DFT results

Within B3LYP-D4/C-PCM with no outer waters, aqueous [Zn(C3H10N2)(H2O)4]²⁺ (octahedral, singlet, ligand bound by 2 amine N; ligand, in any protonation state: 1,3-diaminopropane) is found to have an O–H distance for the bond involving the most positive hydrogen atom of 0.971 angstrom, a vibrational ZPE of 632.8 kJ/mol and a number of atoms coordinated to Zn of 6.
Within B3LYP-D4/C-PCM with no outer waters, Pd(OH)4²⁻ (aq) (singlet square-planar complex) is found to have an O–H distance for the bond involving the most positive hydrogen atom of 0.968 angstrom, a vibrational ZPE of 130.3 kJ/mol, a harmonic vibrational wavenumber of the in-phase Pd–ligand stretch of 468 cm⁻¹ and a number of atoms coordinated to Pd of 4.
[Fe(C2H4NO2)(OH)(H2O)3]⁺ in aqueous solution (octahedral, sextet, ligand bound by 1 amine N and 1 carboxyl O; ligand, in any protonation state: glycinate) was studied in B3LYP-D4/C-PCM with no outer waters, where its O–H distance for the bond involving the most positive hydrogen atom equals 0.972 angstrom, its vibrational ZPE equals 409.6 kJ/mol and its number of atoms coordinated to Fe equals 6.
Within B3LYP-D4/C-PCM with no outer waters, [Ga(NH2OH)2(H2O)4]³⁺(aq) (octahedral, singlet, ligand bound by 2 O on N, protonated at amine N ×2; ligand, in any protonation state: hydroxylamine) is found to have an O–H distance for the bond involving the most positive hydrogen atom of 0.974 angstrom, a vibrational ZPE of 499.9 kJ/mol and a number of atoms coordinated to Ga of 6.